DFT results

With r2SCAN, we obtain for Hf4AlBi2 (space group No. 140) a field gradient Vzz (Hf) of 9.47 ×10²¹ V/m², a field gradient's asymmetry (Hf) of 0.25, a quadrupole coupling size (Hf) of 772 MHz, a highest NQR line (Hf) of 164 MHz, a field gradient Vzz (Al) of 1.35 ×10²¹ V/m² and a field gradient's asymmetry (Al) of 0.00.

Calculations on NiSnO3 (nickel stannate) (space group No. 161) with r²SCAN+U yield a field gradient Vzz (Ni) of 0.109 ×10²¹ V/m², a field gradient's asymmetry (Ni) of 0.00, a quadrupole coupling size (Ni) of 0.426 MHz, a highest NQR line (Ni) of 0.213 MHz, a field gradient Vzz (Sn) of 2.98 ×10²¹ V/m² and a field gradient's asymmetry (Sn) of 0.00.

With r2SCAN, we obtain for Mg3MnN3 (space group Cmcm) a field gradient Vzz (Mn) of 4.59 ×10²¹ V/m², a field gradient's asymmetry (Mn) of 0.04, a quadrupole coupling size (Mn) of 36.6 MHz and a highest NQR line (Mn) of 11.0 MHz.

Calculations on Y2Co2Si2C (space group No. 12) with r2SCAN yield a field gradient Vzz (Y) of -2.03 ×10²¹ V/m², a field gradient's asymmetry (Y) of 0.53, a field gradient Vzz (Co) of 3.71 ×10²¹ V/m², a field gradient's asymmetry (Co) of 0.55, a quadrupole coupling size (Co) of 37.7 MHz and a highest NQR line (Co) of 7.82 MHz.

With r2SCAN, we obtain for Pd6AuSb (space group No. 123) a field gradient Vzz (Sb) of -0.48 ×10²¹ V/m², a field gradient's asymmetry (Sb) of 0.00, a quadrupole coupling size (Sb) of 6.34 MHz and a highest NQR line (Sb) of 1.90 MHz.

With r2SCAN, we obtain for BaCa2Ag2 (space group No. 11) a field gradient Vzz (Ba) of 4.38 ×10²¹ V/m², a field gradient's asymmetry (Ba) of 0.53, a quadrupole coupling size (Ba) of 25.0 MHz and a highest NQR line (Ba) of 13.1 MHz.

Calculations on Sr2SnSbS5 (space group No. 36) with r²SCAN+rVV10 yield a field gradient Vzz (Sn) of -9.85 ×10²¹ V/m², a field gradient's asymmetry (Sn) of 0.74, a field gradient Vzz (Sb) of 17.3 ×10²¹ V/m², a field gradient's asymmetry (Sb) of 0.55, a quadrupole coupling size (Sb) of 227 MHz and a highest NQR line (Sb) of 64.7 MHz.

Calculations on Rh2PdSn (space group No. 123) with r2SCAN yield a field gradient Vzz (Rh) of -3.98 ×10²¹ V/m², a field gradient's asymmetry (Rh) of 0.44, a field gradient Vzz (Pd) of -1.68 ×10²¹ V/m², a field gradient's asymmetry (Pd) of 0.00, a quadrupole coupling size (Pd) of 26.9 MHz and a highest NQR line (Pd) of 8.06 MHz.